DFT results

1. cubic Li6PO5I (F-43m): PBEsol volume per atom 11 Å³ per atom
2. MoAl (Fd-3m): HSE06 volume per atom 15 Å³ per atom
3. rhombohedral CsBrI2 (R-3m): r²SCAN volume per atom 46 Å³ per atom
4. CrFe4Ni (F-43m): PET-OMat-S (machine-learned potential) volume per atom 12 Å³ per atom
5. monoclinic AlB3P4 (Cm): r²SCAN volume per atom 14 Å³ per atom
6. monoclinic Ga2Al2As2PSb (P2): TPSSh volume per atom 24 Å³ per atom
7. orthorhombic Mg3SSe2 (Immm): BEEF-vdW volume per atom 20 Å³ per atom
8. rhombohedral Ca2AuO2Br (R-3m): PBEsol volume per atom 19 Å³ per atom
9. triclinic Zn2SnSiAsP3 (P1): r²SCAN volume per atom 21 Å³ per atom
10. Sc3SeS2 (Cmcm): HSE06 volume per atom 19 Å³ per atom
11. rhombohedral MgAsSe3 (R-3): r2SCAN+rVV10 volume per atom 25 Å³ per atom
12. triclinic Cd6S2Te3Se (P1): SevenNet-l3i5+D3(BJ) (machine-learned potential) volume per atom 30 Å³ per atom
13. AuCuGa2O4 (P-6m2), at 8 GPa: r²SCAN volume per atom 11 Å³ per atom
14. tetragonal VGeS4 (I4_1md): PBEsol volume per atom 19 Å³ per atom
15. GaAl3PAs3 (Amm2): PBEsol+D3(BJ) volume per atom 22 Å³ per atom
16. LiIrS2 (R-3m): MACE-MPA-0 (machine-learned potential) volume per atom 17 Å³ per atom